Calculations on CH3NCH2 adsorbed on Al/Co-terminated CoAl(110) with RPBE//rev-vdW-DF2 (remark: the same calculation in rev-vdW-DF2 missed its lab check on binding energies) yield a harmonic free energy of adsorption at 10 Pa (200 °C) of 0.40 eV, a harmonic free energy of adsorption at 10 Pa (300 °C) of 0.68 eV and a harmonic free energy of adsorption at 10 Pa (400 °C) of 0.96 eV.
Calculations on PH3 adsorbed on Ru(0001) with optB88-vdW//rev-vdW-DF2 (remark: the same calculation in rev-vdW-DF2 missed its lab check on binding energies; some starts fell apart, so it may be short-lived) yield a harmonic free energy of adsorption at 10 Pa (200 °C) of -0.47 eV, a harmonic free energy of adsorption at 10 Pa (300 °C) of -0.25 eV and a harmonic free energy of adsorption at 10 Pa (400 °C) of -0.03 eV.